Calculated properties

Task: estimate the r²SCAN result for monoclinic Ga2PtSc8 (space group C2/m, monoclinic).
Answer: N(E_F) with SOC 0.84 per eV per atom

Q: What does r2SCAN+rVV10 give for monoclinic AuLaBaSe3 (space group P2_1/m, monoclinic)?
A: The enthalpy of formation is -1.77 eV per atom.

Q: What does r²SCAN give for CaMg2ZnF8 (space group Cmmm)?
A: The VB1–VB2 splitting is 0.00 eV.

Q: What does HSE give for Ca3MnN4 (space group Pnma)?
A: The largest absolute integrated magnetization in any Mn atomic sphere is 0.89 Bohr magnetons.

Q: What does r²SCAN give for tetragonal Pd4La2CaSb3 (space group P-4m2, tetragonal)?
A: The worst-axis ρ_0λ is 57.4 ×10⁻¹⁶ Ω m².

Task: estimate the r2SCAN+rVV10 result for C14H12Br2O2 (space group P-1).
Answer: 4p orbital population per Br atom (occupied states) 5.0 and Br 4p-band center vs. VBM (occupied states) -2.62 eV

Task: estimate the r²SCAN result for Sc2Pd3Si (space group P63/mmc).
Answer: worst-axis ρ_0λ 27.0 ×10⁻¹⁶ Ω m²

Task: estimate the r²SCAN result for hexagonal Nb3YS6 (space group P6_3/mcm, hexagonal).
Answer: bulk-to-shear modulus ratio 1.58, longitudinal speed of sound 6.08 km/s, speed of sound (transverse waves) 3.56 km/s, mean sound speed 3.95 km/s, Debye temperature (Θ_D) 432 K and minimum lattice contribution to the thermal conductivity 0.99 W/(m K)

Task: estimate the r²SCAN result for tetragonal Zn3Ni12Ti (space group P4/mmm, tetragonal).
Answer: NN Ni–Zn separation 2.49 Å, distance between nearest nickel atoms 2.50 Å and NN Ti–Ni separation 2.51 Å

Q: What does r²SCAN give for NiAuSn2 (space group P-3m1)?
A: The volume-normalised absorption cross-section of a small spherical particle in water over 400–700 nm is 13 μm²/μm³ and the volume-normalised absorption cross-section of a small spherical particle in water over 700–1350 nm is 4.1 μm²/μm³.

Task: estimate the r²SCAN result for La8CoCu2 (space group C2/m).
Answer: 5d orbital population per La atom (occupied states) 2.3, E_F-referenced center of mass of the occupied La 5d partial DOS -1.21 eV, 4f orbital population per La atom (occupied states) 0.1, E_F-referenced center of mass of the occupied La 4f partial DOS -1.07 eV, 3d orbital population per Co atom (occupied states) 7.9 and E_F-referenced center of mass of the occupied Co 3d partial DOS -1.73 eV

Q: What does r²SCAN give for orthorhombic UBaO4 (space group Pbcm, orthorhombic)?
A: The electron effective mass along c is 15 m0.

Q: What does r²SCAN give for rhombohedral ZnNi16La2 (space group R3m, rhombohedral)?
A: The enthalpy of formation is -0.15 eV per atom.

Task: estimate the r2SCAN+rVV10 result for trigonal Sr4Ba2N3I3 (space group P-3m1, trigonal).
Answer: ab-plane hole mass 7.0 m0

Q: What does r²SCAN give for orthorhombic ZnSrOS (space group Pbca, orthorhombic)?
A: The V_zz at the S nucleus is 5.40 ×10²¹ V/m², the asymmetry parameter of the electric field gradient at S is 0.91, the magnitude of C_Q(S) is 9.06 MHz and the S NQR frequency ν_NQR (highest line) is 5.11 MHz.

Task: estimate the r²SCAN result for Ho3ReO7 (space group C2221).
Answer: enthalpy of formation -3.26 eV per atom